Calculated properties

ErS2 (P21/c)
functional: HSE06
electronic permittivity: 8.21
refractive index: 2.86
birefringence: 0.469
reflectance below the gap: 0.233
electronic polarisability: 9.88 Å³ per formula unit